Calculated properties

Formula	Case	Theory	Remark	Result
SiBr2N(CH3)2 on a tetragonal MoSi2(110) surface terminated by both Mo and Si atoms	-	rev-vdW-DF2	some starts fell apart, so it may be short-lived	net Bader charge on the adsorbate -0.42 e; work function change on adsorption (one adsorbate per 1.25 nm²) 0.14 eV; highest harmonic wavenumber of the adsorbate 3048 cm-1
CO on IrSi(011) (axes b < a < c), Si termination, precovered with 15.3 Si per nm²	simulation cell of 1.57 nm² in the surface plane	rev-vdW-DF2	the surface itself rearranges; the layer is metastable	net Bader charge on the adsorbate -2.66 e; work function change on adsorption 0.00 eV; highest harmonic wavenumber of the adsorbate 938 cm-1
Rh(CH3C(O)CHC(CH2)O)(CO)2 adsorbed on Rh(100)	-	rev-vdW-DF2	-	net Bader charge on the adsorbate -0.85 e; work function change on adsorption (one adsorbate per 1.82 nm²) -0.21 eV; highest harmonic wavenumber of the adsorbate 3082 cm-1
SiHCl3 adsorbed on Si-terminated CoSi2(111) precovered with 6.3 CH2CHCH2 per nm²	1.12 nm² cell	rev-vdW-DF2	the surface itself rearranges; the search may have missed a lower arrangement of the layer	net Bader charge on the adsorbate 0.00 e; work function change on adsorption 0.22 eV; highest harmonic wavenumber of the adsorbate 2261 cm-1
CHF3 on an a-HfO2 slab with a surface density of 6.7 F per nm²	non-dissociative adsorption, θ = 0.84 nm⁻²	r2SCAN+rVV10	one small patch, and a learned potential made the glass; the surface is metastable, as it has a lower form	net Bader charge on the adsorbate -0.02 e; vacuum level shift on adsorption -0.02 eV
Al(C2H5)I adsorbate on Al/Cu-terminated η2-CuAl(001) slab (axes b < c < a)	-	rev-vdW-DF2	-	net Bader charge on the adsorbate -0.02 e; work function change on adsorption (one adsorbate per 1.23 nm²) 0.14 eV; highest harmonic wavenumber of the adsorbate 2974 cm-1
atomic I adsorbed on Si-terminated Mo3Si(110) precovered with 5.9 I per nm²	simulation cell of 1.35 nm² in the surface plane	rev-vdW-DF2	-	net Bader charge on the adsorbate -0.27 e; work function change on adsorption 0.14 eV; highest harmonic wavenumber of the adsorbate 135 cm-1
H2 adsorbed on Al-terminated RuAl(100) precovered with 22.3 O per nm²	1.07 nm² cell	rev-vdW-DF2	the surface itself rearranges; may include a further rebuilding of the surface	net Bader charge on the adsorbate 0.00 e; work function change on adsorption -0.01 eV; highest harmonic wavenumber of the adsorbate 4283 cm-1
Al(CH3O) adsorbed on Al-terminated D023-ZrAl3(110)	-	rev-vdW-DF2	-	net Bader charge on the adsorbate -0.43 e; work function change on adsorption (one adsorbate per 1.47 nm²) -0.40 eV; highest harmonic wavenumber of the adsorbate 3022 cm-1
HBr adsorbed on Ge(100)-(2×1) with one SH and one H per dimer, all SH on the same side of the row	non-dissociative adsorption, θ = 0.78 nm⁻²	r2SCAN+rVV10	-	net Bader charge on the adsorbate -0.09 e; vacuum level shift on adsorption 0.20 eV
Hf(NEtMe)4 adsorbed on Si(111), with one Cl on each top Si atom	coverage 0.65 per nm², intact	r2SCAN+rVV10	the gap nearly closes, so it's sensitive to the cell and method	net Bader charge on the adsorbate 0.04 e; vacuum level shift on adsorption -0.10 eV
adsorbed CH3CO2H on the bare (110) facet of IrO2	non-dissociative adsorption, θ = 0.83 nm⁻²	r2SCAN+rVV10	the thin slab distorts; at best metastable, as a reacted form is lower in r2SCAN+rVV10	net Bader charge on the adsorbate 0.15 e; work function change on adsorption -0.94 eV
atomic H adsorbed on Al-terminated γ-TiAl(110) precovered with 10.2 CH3 per nm²	simulation cell of 1.37 nm² in the surface plane	rev-vdW-DF2	the surface itself rearranges; the layer rearranges into a lower form than its reference; may include a further rebuilding of the surface	net Bader charge on the adsorbate -0.76 e; work function change on adsorption -0.02 eV; highest harmonic wavenumber of the adsorbate 1298 cm-1
WF6 on Si-terminated tetragonal WSi2(112) in the presence of preadsorbed hydrogen (7.2 × 10¹⁴ atoms/cm²)	simulation cell of 1.24 nm² in the surface plane	rev-vdW-DF2	the layer rearranges into a higher form than its reference, and a lower one may exist	net Bader charge on the adsorbate -1.37 e; work function change on adsorption 0.33 eV; highest harmonic wavenumber of the adsorbate 678 cm-1
WF6 adsorbed on hydroxylated MgO(111) having 13.1 bridging OH/nm²	non-dissociative adsorption, θ = 1.09 nm⁻²	r2SCAN+rVV10	at best metastable, as a reacted form is lower in r2SCAN+rVV10; a bond of the surface opens	net Bader charge on the adsorbate -0.55 e; vacuum level shift on adsorption 3.50 eV
Cl adatom on Si-precovered (13.0 per nm²), Si-terminated NiSi2(111)	simulation cell of 1.15 nm² in the surface plane	rev-vdW-DF2	-	net Bader charge on the adsorbate -0.74 e; work function change on adsorption 0.17 eV; highest harmonic wavenumber of the adsorbate 319 cm-1